Simulation summary

Si diffusion via the O–Si⁴⁺–O path at the +3.2%-strained SiO2/Si(110) interface (model A, hop around site 8, ∠Si–O–Si = 129° and 153°) | PET-MAD (a learned potential) | formation energy relative to the atom in crystalline Si: 3.54 eV | energy change in the hop: -0.553 eV
Ge hopping along O-Si⁴⁺-O in amorphous SiO2 with an oxygen vacancy (around 105: Si-O-Si 144° and 167°) at +4.0% strain | PET-MAD (a learned potential) | formation energy relative to the atom in crystalline Si: 5.02 eV | energy change in the hop: -2.54 eV